Calculated properties

Al₅As₂Sb₃ (Imm2, orthorhombic) by DFT (PBEsol) → hole mass (harmonic mean over directions) 0.324 m_e, shear modulus (Hill average) 32.49 GPa, Young's modulus (Hill average) 82.55 GPa, Poisson's ratio (Hill average) 0.270, Vickers hardness (empirical estimate) 4.907 GPa
RbKNaP (P6₃mc, hexagonal) by rSCAN → hole mass (harmonic mean over directions) 1.100 m_e
TiSi₃C₄ (P3m1, trigonal) by DFT-LDA → hole mass (harmonic mean over directions) 0.737 m_e
CaCu₂SiTe₄ (I4̄2m, tetragonal) by r2SCAN+D3(BJ)-ATM → hole mass (harmonic mean over directions) 0.509 m_e
Sn3GeS2Se6 (Pm) by r2SCAN+D3(BJ) (remark: doubtful) → hole mass (harmonic mean over directions) 0.497 m_e
Fr₃TeS (P6̄, hexagonal) by DFT (PBEsol) → hole mass (harmonic mean over directions) 1.111 m_e, shear modulus (Hill average) 6.13 GPa, Young's modulus (Hill average) 16.02 GPa, elastic constant C11 21.09 GPa, elastic constant C12 10.53 GPa, elastic constant C13 10.49 GPa
Mg₂CdZnTe₄ (Amm2, orthorhombic) by DFT (PBEsol) → hole mass (harmonic mean over directions) 0.308 m_e, shear modulus (Hill average) 14.22 GPa, Young's modulus (Hill average) 38.15 GPa, Poisson's ratio (Hill average) 0.341, longitudinal speed of sound in a polycrystal 3.522 km/s
MgZrSiO₅ (Cc, monoclinic) by TASK (remark: doubtful) → hole mass (harmonic mean over directions) 4.221 m_e
Sr₄SSe₃ (P4/mmm, tetragonal) by r2SCAN+D3(BJ) → hole mass (harmonic mean over directions) 0.489 m_e
Ba₂CaPbTe₄ (P2/m, monoclinic) by DFT-LDA → hole mass (harmonic mean over directions) 0.481 m_e
AlSiS₃ (P3̄1m, trigonal) by HISS → hole mass (harmonic mean over directions) 0.475 m_e, shear modulus (Hill average) 51.22 GPa, Young's modulus (Hill average) 126.6 GPa, elastic constant C11 188.0 GPa, elastic constant C12 53.08 GPa, elastic constant C13 37.69 GPa
MgBeSn₂P₂As₂ (P1, triclinic) by r2SCAN meta-GGA → hole mass (harmonic mean over directions) 0.249 m_e, highest zone-centre vibration of the computed cell 519.7 cm⁻¹, energy of mixing from BeSnPAs and MgSnPAs in the Cc structure 25.04 meV/atom
Mg₄S₂SeTe (Pm, monoclinic) by vdW-DF3-opt1 (remark: doubtful) → hole mass (harmonic mean over directions) 0.542 m_e
CsNbO3 (R3m) by r2SCAN meta-GGA (remark: doubtful) → hole mass (harmonic mean over directions) 2.382 m_e
K₃Na₆AsP₂ (Immm, orthorhombic) by DFT (PBEsol) → hole mass (harmonic mean over directions) 0.268 m_e, shear modulus (Hill average) 14.46 GPa, Young's modulus (Hill average) 36.15 GPa, highest zone-centre vibration of the computed cell 208.6 cm⁻¹, energy of mixing from KNa2P and KNa2As in the Fm-3m structure 1.183 meV/atom, Poisson's ratio (Hill average) 0.249
Sc₂GaAl₂N₅ (R3̄m, rhombohedral) by r2SCAN meta-GGA → hole mass (harmonic mean over directions) 0.610 m_e
Mg₂NaAlTe₄ (I4̄2m, tetragonal) by TASK (remark: doubtful) → hole mass (harmonic mean over directions) 0.623 m_e
Cd₂HgMgTe₄ (Pmm2, orthorhombic) by r2SCAN meta-GGA → hole mass (harmonic mean over directions) 0.229 m_e
CaZnMo₂O₈ (I4̄, tetragonal) by SG4 (remark: doubtful) → hole mass (harmonic mean over directions) 2.053 m_e
GaBP2 (P-4m2) by mBJ → hole mass (harmonic mean over directions) 0.303 m_e
CaOF (C2/m, monoclinic) by r2SCAN meta-GGA (remark: doubtful) → hole mass (harmonic mean over directions) 7.571 m_e
InAlB₂N₄ (I4̄2m, tetragonal) by TASK (remark: doubtful) → hole mass (harmonic mean over directions) 0.627 m_e
SrTiN₂ (I4̄2d, tetragonal) by r2SCAN+D3(BJ)-ATM → hole mass (harmonic mean over directions) 1.286 m_e, highest zone-centre vibration of the computed cell 836.8 cm⁻¹
CsRbGeF₄Br₂ (I4̄m2, tetragonal) by DFT-LDA (remark: doubtful) → hole mass (harmonic mean over directions) 2.671 m_e